Computed values

| Crystal | Functional | Result |
|---|---|---|
| P2₁3 CoSi (110) deposited on Fm3̄m Co (110) | r2SCAN+rVV10 | interface separation energy 4.54 J/m2; closest atomic contact across the interface 2.25 Å; CPD 0.447 eV |
| Pnma PbCl₂ (100) deposited on Pm3̄m BaSnO₃ (100) | r2SCAN+rVV10 | interface separation energy 0.591 J/m2; closest atomic contact across the interface 2.38 Å; interface dipole (ID) 1.61 eV |